DFT results

r²SCAN+rVV10 predicts that KCuIn2S4 (I-42m) has a volume of 25.2 Å³/atom.

r²SCANh gives Ag₁₅CuNbP₁₅N₃₂ (P1, no. 1) an energy of formation of -0.20 eV/atom.

HSE06 gives Li₂HgAl₂S₅ (Cm, no. 8) a calculated band gap of 3.38 eV.

r2SCAN predicts that CoRuTe₄ (P2₁/c, no. 14) has a largest atomic moment of 1.18 μB, a magnetisation of 0.08 T, a size of the spin polarisation at Fermi level of 90 % and a lead of parallel spins over the best other order of 16 meV per magnetic atom.

r2SCAN gives the (112̄1) face of YHfTaB₆ (P6̄m2, no. 187) a surface energy of 2.56 J/m2.

r2SCAN predicts that TlBaBiTeO6 (P4/nmm) has a shear modulus of 23 GPa and a Young's modulus of 65 GPa.

r2SCAN gives Mg₄As₂Te (Fd3̄m, no. 227) a bulk modulus of 47 GPa.

r2SCAN gives ZnBe₃Te₄ (P4̄m2, no. 115) an energy of formation of -0.48 eV/atom.

r2SCAN gives Ba₂PdPt (P2₁/m, no. 11) a bulk modulus of 40 GPa.

r²SCAN+rVV10 gives CdAl₃SnAs₅ (P1, no. 1) an energy of formation of -0.43 eV/atom.

HSE06 predicts that Mg₃WO₆ (Ia3̄, no. 206) has a calculated band gap of 5.03 eV.

r2SCAN gives dimolybdenum phosphide (Pnma, no. 62) a shear modulus of 112 GPa and a Young's modulus of 291 GPa.

r2SCAN predicts that the (10-1) surface of B23C18N23 (Cm) has a surface energy of 0.60 J/m2.

r²SCAN+rVV10 gives In3BiTe (P21/m) a volume of 31.9 Å³/atom.

PBEsol against the same mixture relaxed again predicts that HfFeSb (F4̄3m, no. 216) (compare: mixture) has an energy in PBEsol above the mixture of its competing phases of -8 meV per atom.

r2SCAN gives the (102) face of LaPdAsO (P4/nmm, no. 129) (slab: large) an adsorption energy of CO by r2SCAN of -0.56 eV.